Within PBEsol on HSE06 geometries, a regular C-C bond with added 2 F (charge 0; 0.4 Å into the 4H-SiC from the interface at the Si face (0001) of 4H-SiC; nearest its centre are C at 1.2 Å, C at 1.2 Å and F at 1.3 Å) in a stack of SiO2 on the polar faces of 4H-SiC (model 4) (remark: atoms' shifts narrowly missed their lab check; one small model of the interface; a bond of the stack has broken; the named bond stays whole, and another breaks) is found to have an initial-state Si 2p binding-energy shift caused by the defect (one atom 2.8 Å from the defect's centre) of 0.42 eV, an initial-state Si 2p binding-energy shift caused by the defect (one atom 3.0 Å from the defect's centre) of -0.19 eV, an initial-state Si 2p binding-energy shift caused by the defect (one atom 3.2 Å from the defect's centre) of -0.04 eV, an initial-state C 1s binding-energy shift caused by the defect (one atom 3.4 Å from the defect's centre) of -0.10 eV, an initial-state O 1s binding-energy shift caused by the defect (one atom 3.5 Å from the defect's centre) of -0.02 eV and an initial-state Si 2p binding-energy shift caused by the defect (one atom 3.7 Å from the defect's centre) of 0.03 eV.